First-principles data

Calculations on tetragonal Ca<sub>2</sub>Au<sub>4</sub>Zn<sub>3</sub>In [P-4m2, #115] with r2SCAN yield an atomic volume of 21 Å^3/atom.